Calculated properties

zinc-blende gallium(III) arsenide (F$\bar{4}$3m, #216), $\mathrm{V_{As}}$–$\mathrm{Sn_{Ga}}$ center, charge +1, spin 1/2, about Cs symmetry, nucleus: As with 4 Ga at 2.44 to 2.48 Å, 2.48 Å from the atom with the most spin, mean of 2 alike / DD-PBE0 on HSE06 geometries (remark: this charge is never the stable one; the sign means little, as η is near 1) / ⁷⁵As NQCC 19.5 MHz